Calculated properties

compound & space group & system & method & remark & result \\
\hline
interstitial O atom in the vicinity of the a-La$_2$O$_3$/a-SiO$_2$ interface & - & in a-SiO$_2$, 4.8 Å from interface 2, nearest neighbours 1 O + 1 Si (q = 0) and 2 Si (q = -2) & HSE06 & one site in one model & integrated spin density in charge state 0 0.00 Bohr magnetons; O–O bond length, the shortest bond of the O atom, in charge state 0 1.435 angstrom; q$_{IAO}$(O), charge state 0 -0.47 e \\
first intermediate along the pathway for aqueous Ti–O cleavage by HF in TiO$_2$ modeled as the Ti(OH)$_3$-OTi(OH)$_3$ cluster & - & no further explicit waters, etchant at 1 mol/L, a path on which the metal first binds the new group; at this point: with the bond whole and a new group other than water on the metal & B3LYP-D4/C-PCM & - & distance between the central Ti and the leaving O 1.842 angstrom; new Ti–F bond length 1.823 angstrom; ∠(new ligand–central atom–leaving group) 97 ° \\
MgAl2O4 spinel & Fd-3m & interstitial Pt & r²SCAN & the guest may have taken a host atom's site & d$_{min}$(Pt–O), q = +4 2.00 angstrom; d$_{min}$(Pt–Al), q = -2 2.35 angstrom \\
α-cristobalite SiO2(101) with 4.9 single silanols per nm² & - & C atom (in C6H18N3Zr; bonded to 3 H and C; one of 2 alike) of the adsorbed product of the step O-Zr(NEtMe)3* + NH3 → O-Zr(NH2)(NEtMe)2* + HNEtMe (earlier: Zr(NEtMe)4 binds at O-H and loses NEtMe as HNEtMe), coverage 0.61 per nm² & r2SCAN+rVV10 & the product may have lower forms & r(C-H) 1.09 angstrom; length of the C–C bond 1.53 angstrom; vertical distance above the highest heavy atom of the adsorbate-free surface 1.7 angstrom \\
HfO$_2$, tetragonal, S.G. P42/nmc, cation sites 6.25% Mg and 6.25% Mo & - & fully relaxed, single Hf$_{28}$Mg$_2$Mo$_2$O$_{64}$ SQS & r2SCAN+rVV10 & the tetragonal cell is distorted, and is tetragonal only on average & V per cation 33.01 Å³ \\
germanium (Ge) & - & Si–N defect pair (Si$_\text{Ge}$–N$_\text{Ge}$), ground-state configuration in each charge state & HSE06 & - & defect relaxation volume for q = 0 -23.0 Å³; min. slope of formation energy vs. (001) biaxial tensile strain across orientational variants of the defect, charge 0 122 meV/%; maximum dE_f/dε over defect orientations for biaxial tensile strain in the (001) plane, charge state 0 142 meV/%; lowest slope of formation energy vs. tensile strain among defect orientations, uniaxial stress along [110], charge 0 6 meV/%; highest slope of formation energy vs. tensile strain among defect orientations, uniaxial stress along [110], charge 0 122 meV/% \\
elemental silicon (Si) & - & Pt–Ga defect pair (Pt$_\text{Si}$–Ga$_\text{Si}$), charge 0, spin 1/2, about Cs symmetry, nucleus: Si with 4 Si at 2.35 to 2.36 Å, 5.99 Å from the atom with the most spin, mean of 2 alike & HSE06 & the isotropic part lacks core polarization & isotropic part of the ²⁹Si hyperfine tensor -13.2 MHz; anisotropic HF interaction constant b for ²⁹Si (defined by A∥ = a + 2b) -2.42 MHz \\
cubic lanthanum(III) oxide & - & Cl interstitial & r2SCAN with HSE06 band edges & a lower state may be missing; r2SCAN misplaces the host's 4f levels; the host's gap may be too narrow; the guest may have taken a host atom's site & (-/+) thermodynamic transition level above the valence band edge 1.22 eV; (-/+) thermodynamic transition level below the conduction band edge 3.71 eV \\
Ni(tmeda)Cl$_2$ plus HCHO thermal ALD route to Ni on Ni(111), precursor dosed first & - & doses: 10 Pa for 2 s then 100 Pa for 10 s, with 5 s purges, tmeda: tetramethylethylenediamine & a mean-field microkinetic model on RPBE//rev-vdW-DF2 (worse than guessing on published processes) & this model missed its lab check; the model has no sink for the precursor's carbon, so any that stays limits growth; the precursor may be bound too weakly, as this method favours another spin; self-limited growth, with solid C favoured & net Ni atom uptake per ALD cycle at 300 °C 0.23 atoms/nm² \\
beta-trisilicon tetranitride & - & vacancy–Hf defect pair (Vac$_\text{N}$–Hf$_\text{Si}$), 3-fold Si-coordinated N site, mean distance 1.73 Å, total magnetic moment 0 μB for q = +3 and 1 μB for q = +2, metastable configuration for q = +2 & DD-r2SCAN & one charge is never the lowest (negative U); such values missed their lab check & E$_{rel}$ (q = +3, from the q = +2 geometry) 1.53 eV; E$_{rel}$ (q = +2, from the q = +3 geometry) 1.77 eV \\
hydroxylated m-HfO$_2$($\bar{1}$11) surface with terminal OH, bridging OH and H$_2$O coverages of 2.3, 2.3 and 2.3 nm⁻² & - & O atom (bonded to Mo, and to Hf of the surface) of intact adsorbed MoO2Cl2, adsorption density 0.76 nm⁻² & HSE06 ΔSCF on r2SCAN+rVV10 geometries & its lab check passed, but had no case like this; a bond of the surface opens & O 1s binding energy (referenced to the vacuum level of the adsorbate-free surface, calibrated to one measured line) 535.78 eV; binding energy offset of the oxygen 1s photoemission peak from the substrate's own peak 1.06 eV \\
amorphous GaZnO_x (Ga/Zn = 1/1) & - & Zn atom (bonded to 4 O; 3.12 Å from the defect) at an O vacancy holding one H (charge -1; as H on metal; the missing O was bonded to 2 Ga and 2 Zn; nearest metals Ga at 1.1 Å, Ga at 1.7 Å, Zn at 2.3 Å, Zn at 2.4 Å and Zn at 3.5 Å) & r²SCAN & such values missed their lab check; a learned potential made the glass; metals trap two of the electrons & nuclear quadrupole coupling constant C_Q of ⁶⁷Zn 13.3 MHz; EFG asymmetry parameter η 0.68 \\
Au on Si's site near the interface of pseudomorphic Si0.75Ge0.25 on Si(001) & - & 2.1 Å inside the Si$_{0.75}$Ge$_{0.25}$ layer from interface no. 1, 4-fold Si coordination & HSE06 & one site in one model & integrated spin density in charge state 0 1 Bohr magnetons; closest-neighbor bond length of the Au atom, to Si, charge state 0 2.408 angstrom; q$_{IAO}$(Au), charge state 0 0.63 e; maximum on-site spin moment from Hirshfeld partitioning, on Au, charge state 0 0.18 Bohr magnetons \\
hydrogenated amorphous silicon, with 10% H (modelled as H12Si108) & - & reaction Si-Si + HCl → Si-Cl + H-Si of one molecule with one Si-Si bond, at one 2.29 Å bond picked for a low transition state, with the attacked Si bonded to 4 Si, and the leaving Si to 4 Si at angles of 62°, 111° and 138° to the bond & PBE0-D3(BJ) on r2SCAN+rVV10 geometries & the same calculation in r2SCAN+rVV10 missed its lab check on reaction energies; a learned potential made the glass; other bonds change too; some cells of the glass have a lower form; the attacked bond doesn't fully break & net reaction energy E$_{rxn}$ (reference: molecule in vacuum and empty glass matrix, negative values favorable) -1.08 eV \\
otherwise uncovered GaP(110) & - & reaction Al(CH3)2* → AlCH3* + CH3* (decomposition of an adsorbed fragment; the group's CH3 moves to a surface Ga atom that is bonded to its site, and its Al atom bonds to a surface P atom that is two bonds from its site) at two bonded surface atoms (Ga-CH3 and P-Al(CH3)2), in-plane supercell area of 1.25 nm² & r2SCAN+rVV10 & the surface rearranged as it relaxed & change in the slab's outward dipole per supercell on going from the initial surface to the saddle point 0.05 e Å; change in the cell's outward dipole with the products adsorbed, from the surface before the step -0.14 e Å \\
amorphous GaZnO_x (Ga/Zn = 5/1) & - & O atom (bonded to 2 Ga and 1 Zn at 1.83 to 2.00 Å) (the higher in coupling of 2 such), no defects, quench #5 & LAK on r2SCAN geometries & such values missed their lab check; a learned potential made the glass & ¹⁷O quadrupolar coupling constant C_Q 5.88 MHz \\
cubic yttrium(III) oxide & Ia$\bar{3}$ & Y-site Si, 6-fold O-coordinated Y site, mean distance 2.28 Å, total magnetic moment 0 μB for q = -1 and 1 μB for q = -2, metastable configuration for q = -1 & HISS & it has rearranged away from the named sites; such values missed their lab check & E$_{rel}$ (q = -1, from the q = -2 geometry) 1.12 eV; Huang–Rhys factor S for relaxation in charge state -1 from the geometry of charge state -2 28; effective phonon frequency ħΩ for charge state -1 in the -1/-2 configuration coordinate diagram 34 meV; E$_{rel}$ (q = -2, from the q = -1 geometry) 1.13 eV; Huang–Rhys factor S for relaxation in charge state -2 from the geometry of charge state -1 28; effective phonon frequency ħΩ for charge state -2 in the -1/-2 configuration coordinate diagram 34 meV \\
monoclinic ZrO2 & P21/c & F on O's site next to Y on Zr's site, in its lowest form at each charge & HSE06 & not checked against measurements & V$_{rel}$ (q = -1, E$_F$ = VBM) 8.0 Å³; relaxation volume for q = -1, E$_F$ at the CBM 8.6 Å³ \\
SiH adsorbed on Si-terminated Mo3Si(110) precovered with 5.9 O per nm² & - & 1.35 nm² cell & optB88-vdW//rev-vdW-DF2 & the same calculation in rev-vdW-DF2 missed its lab check on clean surfaces; an adsorbed state may be short-lived & E$_{ads}$ − E$_{ads}$(clean surface), positive if weaker 0.17 eV \\
complex between the products Si(NH$_2$)$_2$(OCH$_3$)$_2$ and CH$_3$OH of the gas-phase Si(NH$_2$)(OCH$_3$)$_3$ + NH$_3$ protolysis & - & in the singlet electronic state & PW6B95-D3(BJ)//ωB97X-D3(BJ) & not checked against measurements & ΔH_298 with respect to the isolated reactants 19.4 kJ/mol \\
In$_2$O$_3$ (amorphous) & - & O atom (bonded to 4 In at 2.13 to 2.29 Å) (the lower in coupling of 2 such), no defects, quench #7 & LAK on r2SCAN geometries & such values missed their lab check; a learned potential made the glass & ¹⁷O quadrupolar coupling constant C_Q -1.94 MHz \\
Cl substituting for Si at the coincidence interface of B20 CoSi(001) with TiN(001) & - & solute substitution for Si at a distance of 0.8 Å from the interface plane, one solute per 0.77 nm², 4:9 surface-cell coincidence, 0° rotation, strain on TiN -2.4% and -2.4% & r²SCAN & not checked against measurements; an idealized interface, with no sites tried inside the TiN; r2SCAN probably overstates its magnetism; the host has moments that may be an artifact; the interface was relaxed in a higher electronic state & bulk-to-segregation-site energy difference for the solute, substitutional in bulk CoSi as reference (negative = exothermic segregation) -3.22 eV \\
one W adatom on strained Au(111) (ε$_{xx}$ = ε$_{yy}$ = +1.5%) & - & - & r2SCAN+rVV10 & the adatom is metastable, as it's lower once it enters or rearranges the surface & energy change when the adatom swaps with a surface atom -1.915 eV \\
interstitial O near the interface of SiO2 on Si0.5Ge0.5(001) strained to Si & - & 1.7 Å into the Si0.5Ge0.5 from interface 1, bonded to 2 Si at charge 0, bonded to 3 Si at charge -2 & HSE06 & one site in one model; shallow levels aren't counted & stable charge from the valence band maximum to the conduction band minimum of Si$_{0.5}$Ge$_{0.5}$ 0.00 e \\
InGaZnO4 & P2/m & Sn on Ga's site next to a vacancy of In, with its cations ordered, on the In site with 6 O neighbours at a mean 2.19 Å, net spin 2 μB at charge +2 and 1 μB at charge +1 & HSE06 & the same atoms are lower as another defect & configuration-coordinate difference ΔQ between the q = +2 and q = +1 equilibrium geometries 2.96 amu^½ Å; largest atomic displacement between the +2 and +1 charge states 0.19 angstrom \\
amorphous InZnO_x (In/Zn = 1/1) & - & Zn atom (bonded to 4 O; 3.68 Å from the defect) at an O vacancy holding one H (charge +1; as H on metal; the missing O was bonded to 1 In and 2 Zn; nearest metals Zn at 1.7 Å, Zn at 1.9 Å, In at 2.2 Å, Zn at 3.3 Å and Zn at 3.5 Å) & LAK on r2SCAN geometries & such values missed their lab check; a learned potential made the glass & nuclear quadrupole coupling constant C_Q of ⁶⁷Zn 25.6 MHz \\
dissociation of one N(CH$_3$)$_2$ ligand from adsorbed Mo((CH$_3$)$_3$CN)2(N(CH$_3$)$_2$)2, giving Mo((CH$_3$)$_3$CN)2(N(CH$_3$)$_2$)* and N(CH$_3$)$_2$*, on Mo(110) at a CO precoverage of 4.6 nm⁻² & - & in-plane cell area 1.75 nm² & rev-vdW-DF2 & - & Mo–N distance in the transition state, breaking bond 2.70 angstrom; magnitude of the imaginary frequency at the transition state in the rigid-slab approximation 221 cm^-1; transition-state net Bader charge of the adsorbate -1.30 e; ZPVE correction to the forward barrier height -0.03 eV \\
V_N near the SiO$_2$/GaN interface on the polar faces of GaN & - & 3.2 Å into GaN from interface 2, N-polarity (000$\bar{1}$) face of GaN touching SiO$_2$, 4 bonds to Ga & TASK & one site in one model; a metastable level in HSE06; the same calculation in HSE06 missed its lab check & E$_t$ − E$_v$ (+1/0), GaN 2.59 eV; E$_t$ − E$_v$ (0/-1), GaN 2.47 eV \\
rutile GeO2 & P42/mnm & Cr on Ge's site, net spin 1 μB at charge +1 and 2 μB at charge 0 & HISS & - & configuration-coordinate difference ΔQ between the q = +1 and q = 0 equilibrium geometries 0.96 amu^½ Å; largest atomic displacement between the +1 and 0 charge states 0.06 angstrom \\
InGaZnO4 (R3m) with Re on 11.1% of the Zn sites (1.4×10²¹ cm⁻³) & - & crystal with Ga and Zn in separate layers, periodic array of neutral dopants, at the undoped r2SCAN lattice, site symmetry 1, no spin-orbit coupling & r²SCAN & not checked against measurements; another form is close in energy, and other methods may prefer it & Fermi level position above the conduction band edge of the undoped host in the rigid-band approximation (RBA) at the same electron count 1.338 eV; density of states at the Fermi energy for a rigid-band model of the pristine host with equal electron density 2.1e+21 per eV per cm³ \\
SiH2I2 adsorbed on Si-terminated tetragonal WSi2(112) precovered with 14.5 F per nm² & - & 1.24 nm² cell & optB88-vdW//rev-vdW-DF2 & the same calculation in rev-vdW-DF2 missed its lab check on clean surfaces; the surface itself rearranges; the layer rearranges into a lower form than its reference; may include a further rebuilding of the surface & adsorption energy ΔE$_{ads}$ (exothermic negative) -0.68 eV; E$_{ads}$ − E$_{ads}$(clean surface), positive if weaker 0.02 eV \\
CdF2(111) & - & reaction Cd(OCH3)* + F* → Cd vacancy + CdF(OCH3)(g) at a top Cd atom (originally bonded to 7 F), 1.50 nm² cell & r2SCAN+rVV10 & not checked against measurements; a state may be metastable & desorption energy (E$_{des}$) of the etch product 4.88 eV \\